Formula	Case	Method	Remark	Result
Al/Rh-terminated RhAl(110) with one Rh atom 4.3 Å below the surface replaced by B	-	RPBE on rescaled rev-vdW-DF2 geometries	the same calculation in rev-vdW-DF2 missed its lab check on pure metals	energy change on replacing one rhodium atom with boron drawn from gaseous BH3 less 3/2 H2, the removed atom going to solid rhodium 3.63 eV
Ru substituting for one Al atom at a depth of 5.8 Å in Al-terminated RuAl(100)	-	BEEF-vdW on rescaled rev-vdW-DF2 geometries	the same calculation in rev-vdW-DF2 missed its lab check on pure metals; magnetic, but relaxed without spin	Ru-for-Al substitution energy vs. solid ruthenium and aluminum 2.29 eV
single Mo-for-Ta substitution 3.3 Å under the terminating Si plane of TaSi2(10-12)	-	BEEF-vdW on rescaled rev-vdW-DF2 geometries	the same calculation in rev-vdW-DF2 missed its lab check on pure metals	Mo-for-Ta substitution energy vs. solid molybdenum and tantalum 0.11 eV; energy of segregation from the corresponding site 4.2 Å deep to this site (negative if favorable) -0.04 eV
Ga substituting for one Si atom at a depth of 2.7 Å in Si-terminated IrSi(011)	indexed with b < a < c	rev-vdW-DF2	this method missed its lab check on pure metals	energy change on replacing one silicon atom with gallium drawn from gaseous GaH3 less 3/2 H2, the removed atom going to solid silicon -0.69 eV; energy of segregation from the corresponding site 4.5 Å deep to this site (negative if favorable) -0.08 eV
Al/Ir-terminated IrAl(110) with one outermost Al atom replaced by Ru	-	rev-vdW-DF2	this method missed its lab check on pure metals	Ru-for-Al substitution energy vs. solid ruthenium and aluminum 3.31 eV; energy of segregation from the corresponding site 4.4 Å deep to this site (negative if favorable) -0.77 eV
Ru in place of one W atom in the top plane of the W(100) surface	-	RPBE on rescaled rev-vdW-DF2 geometries	the same calculation in rev-vdW-DF2 missed its lab check on pure metals	Ru-for-W substitution energy vs. solid ruthenium and tungsten -0.65 eV; energy of segregation from the corresponding site 4.6 Å deep to this site (negative if favorable) -1.21 eV
C substituting for one Al atom at a depth of 4.7 Å in Al-terminated θ-CuAl2(001)	C moves off-site on relaxation	BEEF-vdW on rescaled rev-vdW-DF2 geometries	the same calculation in rev-vdW-DF2 missed its lab check on pure metals	formation energy of substitutional C at the Al site with respect to CH4(g) − 2 H2(g) and Al(s) 3.63 eV
Si in place of one Ni atom 3.3 Å below the Ni/Si-terminated NiSi(010) surface	axes b < a < c	rev-vdW-DF2	this method missed its lab check on pure metals	E_f(Si_Ni) vs. solid Si and FM bulk Ni 2.52 eV; energy of segregation from the corresponding site 5.0 Å deep to this site (negative if favorable) -0.07 eV